DFT results

We ran DFT-PBE on the point defect Fe_Ti in ordered Ba0.5Sr0.5TiO3 [I4mm, #107] (1 out of 6) (remark: doubtful: the moment doesn't fit the electron count, so bands are partly filled on this k-mesh) and found that its total spin moment per cell is 3.874 Bohr magnetons and its maximum spin magnetic moment on a single atom is 3.146 Bohr magnetons. When the neutral point defect V_Al (site 1 of 4) in ordered Ga0.2Al0.8Sb [Cm, #8] (simulation box of 30 atoms) is calculated with PBE0 (remark: doubtful), the total spin moment per cell is 3 Bohr magnetons and the maximum spin magnetic moment on a single atom is 0.228 Bohr magnetons.